{"compound": "Mo2TaTiO6", "space_group": "R3, #146", "method": "PBEsol", "density of states within about 0.2 eV of the Fermi level [states/eV per atom]": 0.698}
{"compound": "Hf2IrCu", "space_group": "Fm-3m", "system": "on the lattice of Hf2FeCu", "method": "PBEsol+SOC", "density of states within about 0.2 eV of the Fermi level [states/eV per atom]": 0.665}
{"compound": "CaCo2SiSn", "space_group": "I4mm, #107", "method": "r2SCAN+rVV10", "density of states within about 0.2 eV of the Fermi level [states/eV per atom]": 0.370}
{"compound": "Ba4N3F", "space_group": "Pm-3m, #221", "method": "r2SCAN-L", "density of states within about 0.2 eV of the Fermi level [states/eV per atom]": 1.444}
{"compound": "ZnZr2N", "space_group": "Cmcm, #63", "method": "HSE06", "density of states within about 0.2 eV of the Fermi level [states/eV per atom]": 0.359}
{"compound": "Pt", "space_group": "R-3m, #166", "method": "AM05", "density of states within about 0.2 eV of the Fermi level [states/eV per atom]": 1.858, "mean Fermi velocity [10⁵ m/s]": 3.510}
{"compound": "AlPtY2", "space_group": "Amm2, #38", "system": "on the lattice of La2PtAl", "method": "AM05", "density of states within about 0.2 eV of the Fermi level [states/eV per atom]": 1.066, "mean Fermi velocity [10⁵ m/s]": 2.800}
{"compound": "CaSi2Al2", "space_group": "P4/nmm, #129", "method": "HSE06", "density of states within about 0.2 eV of the Fermi level [states/eV per atom]": 0.304}